Calculated properties

- amorphous Ga2O3, O atom (neighbours Ga at 1.82 Å (which has 5 O), Ga at 1.92 Å (5 O), Ga at 1.98 Å (5 O); 2.2 Å from the defect) at an O vacancy (charge 0; the missing O was bonded to 3 Ga; nearest metals Ga at 1.4 Å, Ga at 1.5 Å, Ga at 2.8 Å, Ga at 3.2 Å and Ga at 3.3 Å), broadened by 1 eV, energy scale aligned to the experimental peak of ZnO: r²SCAN with half a core hole (remark: such values missed their lab check; a learned potential made the glass) oxygen K-edge photoabsorption onset (defined by σ reaching 0.25 Mb) 533.13 eV, centroid energy of the O K-edge absorption spectrum between 528 and 548 eV 539.42 eV, photon energy of the 1st of 3 absorption maxima at the oxygen K edge 535.7 eV, energy of the 2nd of 3 maxima in the oxygen K-edge X-ray absorption spectrum 538.5 eV, O K-edge XANES peak position (peak 3 of 3) 540.8 eV
- gaseous PtBr(CO)2, name: bromodicarbonylplatinum: G0W0@ωB97X-D3(BJ)//ωB97X-D3(BJ) (remark: not checked against measurements) vertical ionization energy from occupied level 7 (counted from the HOMO, degenerate levels as one) 11.1 eV, vertical ionization energy from occupied level 8 (counted from the HOMO, degenerate levels as one) 11.5 eV, vertical ionization energy from occupied level 9 (counted from the HOMO, degenerate levels as one) 11.5 eV, vertical ionization energy from occupied level 10 (counted from the HOMO, degenerate levels as one) 11.8 eV, vertical ionization energy from occupied level 11 (counted from the HOMO, degenerate levels as one) 12.8 eV, vertical ionization energy from occupied level 12 (counted from the HOMO, degenerate levels as one) 17.1 eV